Nb4Mo8IrRh3 intermetallic (Cm, monoclinic) (+3% (001) biaxial strain, out-of-plane dimension fixed) was studied in r2SCAN, where its density of states N(E) averaged over approximately E_F ± 0.4 eV equals 1.065 states/eV per atom, its strain energy equals 50.22 meV/atom and its average in-plane normal stress (+ tensile, − compressive) equals 15.66 GPa.
tin vanadium molybdenum sulfide (SnVMoS6) (P3m1, trigonal) (P = 3 GPa) was studied in TASK, where its density of states N(E) averaged over approximately E_F ± 0.2 eV equals 0.259 states/eV per atom, its spin polarisation near the Fermi level equals 54.79 % and its maximum atom-resolved spin moment equals 1.457 μB.